Simulation summary

When a (010) slab of cesium selenide (about 10 Å thick, with K for the outermost Cs) is calculated with hybrid DFT (HSE06), the computed energy gap is 2.55 eV.
We ran DFT (r2SCAN) on neutral gallium on the silver site (Ga_{Ag}) in Ag6InGa8 in R-3 (30-atom cell) and found that its mean radial shift ⟨Δr⟩ of the defect's first neighbours (negative if inward) is 0.006 Å and its largest atomic shift in the host crystal is 0.095 Å.
When iridium substituting for niobium (Ir_{Nb}) (site 1 of 3) in niobium diselenide in P-6m2 (1 in 12) is calculated with r²SCAN+D3(BJ), the ΔE_sub is 1.81 eV.
We ran SG4 on an isolated sheet of W2MoS4Te2 in Cm (2 layers) (remark: doubtful) and found that its me* is 0.64 mₑ.